Formula & Case & Method & Remark & Potential energy U, with U = 0 for the slab at rest and the projectile infinitely far away [eV] \\
\hline
clean (100) surface of tungsten & one impact of a neutral 25 eV He atom, incident along the normal, on a line that passes 1.27 Å from W at the top and 1.01 Å from W 1.5 Å below the top, slab at 0 K, at the moment of the greatest force on the projectile & r2SCAN & not checked against measurements; one trajectory, not a mean & 23.83 \\
Si(100)-(2×1):Cl with one Cl per dimer Si atom & one impact of a neutral 35 eV Ar atom, incident along the normal, aimed at a point 0.1 Å from the highest Si atom, on a line that passes 0.75 Å from Cl 1.9 Å above the top and 0.10 Å from Si at the top, slab at 0 K, at the moment of the greatest force on the projectile & r2SCAN & not checked against measurements; one trajectory, not a mean & 14.34 \\
clean (111) surface of platinum & one impact of a neutral 6.8 eV Xe atom, incidence angle 30° from the surface normal, impact parameters 1.00 and 1.90 Å to two top-layer Pt atoms, slab at 0 K, at peak force on the projectile & r2SCAN+rVV10 on r2SCAN geometries & not checked against measurements; one trajectory, not a mean & 3.50 \\
fluorinated ($\bar{1}$11) surface of monoclinic HfO$_{2}$ with 18.3 fluorine atoms per square nanometer & one impact of a neutral 50 eV Ar atom, incident along the normal, on a line that passes 1.14 Å from F 1.0 Å above the top and 1.30 Å from Hf 0.5 Å below the top, slab at 0 K, at the moment of the greatest force on the projectile & PBEsol on r2SCAN geometries & not checked against measurements; one trajectory, not a mean & 20.70 \\
graphite(0001) & one impact of a neutral 36 eV Ar atom, incident along the normal, aimed at a point 0.1 Å from the middle of the widest gap between the top atoms, on a line that passes 1.32 Å from C at the top and 1.36 Å from C at the top, slab at 0 K, at the moment of the greatest force on the projectile & r2SCAN+rVV10 on r2SCAN geometries & not checked against measurements; one trajectory, not a mean & 19.85 \\
single-layer MoS$_{2}$ nanosheet & one impact of a neutral 15 eV Ar atom, incident along the normal, on a line that passes 1.44 Å from S at the top and 1.89 Å from S at the top, slab at 0 K, at the moment of the greatest force on the projectile & r2SCAN+rVV10 on r2SCAN geometries & not checked against measurements; one trajectory, not a mean & 7.49 \\